DFT results

PBEsol gives the (001) Co3Ni surface (space group Pmmn, #59) (slab thickness = 12.8 Å) a calculated band gap Eg of 0.00 eV. EAM (force field) predicts that AlCu3Ti2 (space group Cmmm, #65) (remark: doubtful: it relaxed to a cell whose proportions differ from the given one's by over 8%) has an average volume per atom of 14.7 Å^3/atom. LDA predicts that Ag on the In site in In2ZnZr3 (space group P4/mmm, #123) (1 in every 18 substituted) has a near-Fermi-level density of states (DOS, window half-width ≈ 0.4 eV) of 0.799 states/eV per atom. r2SCAN gives BeHfSi (space group P63/mmc) a unit cell dimension a of 3.693 angstrom, a cell parameter along the c axis of 7.116 angstrom, a calculated density of 8.519 g/cc, a nearest-neighbor distance averaged over all atoms of 2.347 angstrom and a minimum distance between any two atoms of 2.132 angstrom. r2SCAN predicts that a neutral Ca-on-Te antisite (next to 3 Ca, 1 Sc and 2 Y) in Ca4Y3ScTe8 (space group R-3m) (32-atom cell) has a mean radial shift ⟨Δr⟩ of the defect's first neighbours (negative if inward) of 0.219 angstrom and a maximum atomic displacement in the host lattice of 0.808 angstrom. PBEsol gives the (010) Br3ClPdTl2 surface (space group Amm2, #38) (slab thickness = 10.1 Å) an electron affinity (EA) of 4.09 eV. optB86b-vdW predicts that Se substituting for P (site 1 of 2) in Sc4P3Te (space group P63/mmc) (1 in 18) has a near-Fermi-level density of states (DOS, window half-width ≈ 0.4 eV) of 0.316 states/eV per atom. r2SCAN gives the (11-20) surface of NbRuGe (space group P-6m2) (6.4 Å film) a nearest-neighbor distance averaged over all atoms of 2.533 angstrom, a z_max − z_min of the slab's atomic positions of 4.884 angstrom and a minimum distance between any two atoms of 2.393 angstrom.